Q: What does DFT (PBE) give for hexagonal Ir6PbGe (space group P-6m2, No. 187) (remark: doubtful)?
A: The volume is 15.6 A^3/atom.

Task: estimate the HSE06 hybrid DFT result for cubic sodium metatantalate (space group Pm-3m, No. 221) (+3% [001] uniaxial strain, lateral dimensions fixed).
Answer: calculated electronic band gap 3.49 eV
When unstrained NaTaO3 (orthorhombic, Pnma) is measured, the band gap is 4.1 eV (direct).

Task: estimate the DFT (PBE) result for cubic ReSTe (space group F-43m, No. 216) (remark: doubtful: the gap is so narrow that the bands may be crossed or inverted).
Answer: calculated electronic band gap 0.12 eV

Q: What does DFT (PBE) give for rhombohedral TmTbNi14Ga3 (space group R3m, No. 160)?
A: The cell length a is 8.296 Å and the lattice parameter c is 12.33 Å.

Task: estimate the PBE0 result for cubic disilver oxide (space group Pn-3m, No. 224).
Answer: calculated lowest direct bandgap 1.738 eV
As measured, Ag2O (Pn-3m) has a band gap of 1.2 eV (300 K).

Q: What does DFT (PBE) give for Ba2ZrPbO6 (space group Fm-3m)?
A: The me* is 0.37 m0.

Task: estimate the SevenNet-0 (machine-learned potential) result for Pb2OTe (space group R-3m).
Answer: volume 25.9 A^3/atom

Q: What does DFT (PBEsol) give for monoclinic InGa2BN4 (space group Cm, No. 8) (under 5 GPa)?
A: The calculated electronic band gap is 1.17 eV.